Crystal, System, Theory, Remark, Arrhenius activation energy of the reaction from the adsorbed state (400 °C) [eV], Log10 of the prefactor of the reaction from the adsorbed state in s⁻¹ (400 °C), Log10 of the rate constant of the reaction from the adsorbed state in s⁻¹ (400 °C), "Log10 of the forward rate per site in s⁻¹, ignoring the reverse reaction (400 °C)"
bare W(110) slab, "reaction [C2H3O2]* + WF6 → F* + [C2H3O2]WF5* at a full inhibitor layer of acetic acid (bound by AcOH → C2H3O2* + ½ H2; 7.4 per nm²), less one molecule per cell,, 1.48 nm² cell, gas at 10 Pa", transition-state theory on r2SCAN+rVV10, "not checked against measurements; a higher saddle may lie on the way; an unconfirmed saddle; the adsorbed precursor is ionized, so this holds only at about one per cell; with estimated vibrations", 2.65, 11.0, -8.8, -12.9